Computed values

Q: What does r2SCAN+D4 give for Ag8Se6Sn in Pmn2_1 (remark: it relaxed far from the starting structure)?
A: The enthalpy of formation is -0.20 eV atom⁻¹.
In experiments on it, the formation enthalpy is -320.4 kJ/mol (298 K, EMF).

Task: estimate the r2SCAN-L result for Ti3AlC2 in P63/mmc.
Answer: enthalpy of formation -0.85 eV atom⁻¹

Task: estimate the DFT (r2SCAN) result for CCsNS in Pnma.
Answer: enthalpy of formation -0.56 eV atom⁻¹
Experiment gives CCsNS (Pnma) a formation enthalpy of -50 kcal/mol, or -0.542 eV/atom (298 K, thiocyanate).

Task: estimate the BEEF-vdW result for CHf2Sn MAX phase.
Answer: enthalpy of formation -0.71 eV atom⁻¹